First-principles data

YNi3Cu2 (P6/mmm), -0.75% biaxial strain in the (0001) plane | PBEsol | DOS within ~0.2 eV of EF: 0.674 states/eV per atom | strain energy per atom: 1.375 meV atom⁻¹ | average in-plane normal stress (+ tensile, − compressive): -2.243 GPa
tetragonal Cu-Pt-Ni-Al compound Cu2PtNiAl2 (P4mm, #99) | WC | DOS within ~0.2 eV of EF: 0.413 states/eV per atom
rutile IrO2 | OFR2 | DOS within ~0.2 eV of EF: 0.498 states/eV per atom
hexagonal TiVInC (titanium vanadium indium carbide) (P-6m2, #187) | BLYP | DOS within ~0.2 eV of EF: 0.618 states/eV per atom
rhombohedral Ca-Pd-Cu-Ga compound CaPdCuGa (R3m, #160) | r2SCAN+SOC | DOS within ~0.2 eV of EF: 0.427 states/eV per atom | average Fermi velocity: 7.796 10⁵ m/s
tetragonal Ta-Pd compound Ta2Pd (P4/nmm, #129), [001], [100] shear strain component = +0.75% | HSE06 | DOS within ~0.2 eV of EF: 0.652 states/eV per atom | strain energy per atom: 0.304 meV atom⁻¹ | τ: 0.750 GPa
orthorhombic VC (vanadium carbide) (Cmcm, #63) | HSE06 (remark: doubtful: it relaxed to a cell whose proportions differ from the given one's by over 8%) | DOS within ~0.2 eV of EF: 0.335 states/eV per atom | average Fermi velocity: 6.445 10⁵ m/s
orthorhombic WInO4 (tungsten indium oxide) (Cmmm, #65) | PBEsol | DOS within ~0.2 eV of EF: 0.217 states/eV per atom | Voigt–Reuss–Hill shear modulus: 80.12 GPa | VRH-averaged elastic modulus E: 212.0 GPa | Poisson's ratio (Voigt–Reuss–Hill average): 0.323 | polycrystalline longitudinal sound velocity: 6.064 km s⁻¹ | transverse wave speed cT in a polycrystalline solid: 3.099 km s⁻¹